When an added oxygen atom in amorphous Ni60Nb40 (in one cell, at the highest saddle of the easiest endless path, with nearby atoms Ni 1.89, Nb 2.02, Nb 2.03, Ni 2.17, Nb 2.29, Nb 2.57 Å away) is calculated with DFT (r2SCAN) (remark: a learned potential made the glass), the imaginary mode frequency of O, lowest of three, host atoms frozen is 162 1/cm, the middle of the three O normal-mode frequencies in a rigid host is 386 1/cm and the highest of the three O vibrational frequencies with host atoms fixed is 665 1/cm. When an extra O atom in amorphous Ti38B25N37 (in one cell, at the highest saddle of the easiest endless path, with nearby atoms B 1.49, B 1.69, B 1.73, Ti 2.04, Ti 2.61 Å away) is calculated with DFT (r2SCAN) (remark: a learned potential made the glass), the imaginary mode frequency of O, lowest of three, host atoms frozen is 216 1/cm, the middle of the three O normal-mode frequencies in a rigid host is 427 1/cm and the highest of the three O vibrational frequencies with host atoms fixed is 586 1/cm.